Calculated properties

compound; symmetry; case; method; E_vac − E_F [eV]
Ni7PtSi8; P-1; (001) surface, no spin; r²SCAN+rVV10; 4.93
Pt₆ZrSm; No. 225; (110) surface plane; r²SCAN; 4.18
Ag₂PtY₃; No. 123; (213) surface plane; r²SCAN; 3.16
Co2NbGa; Fm-3m; (110) surface; r²SCAN; 4.43
Hf₈ON₂; No. 12; (001) surface plane; r²SCAN+rVV10; 4.03
AlFe₂Tm; No. 51; (001) surface plane; r²SCAN; 3.67
Zr₃SiO; No. 63; (132) surface plane; r²SCAN; 3.46
Al₃Zr₅N; No. 193; (112̄2) surface plane; r²SCAN; 3.57